Computed values

With r2SCAN meta-GGA, we obtain for HfVO4 (space group Pmmm) an average volume per atom of 11.3 Å3/atom.
Calculations on Ga2Te4Se (space group C2/m) with PET-OMAD-S+D3(BJ) (machine-learned potential) yield an average volume per atom of 26.9 Å3/atom.